Computed values

C15 HfCo2, NSP calculation by GGA-PBE => density of electronic states g(E) within roughly 0.2 eV on either side of the Fermi level 1.431 states/eV per atom, E − E(FM start) 5.83 meV per Co atom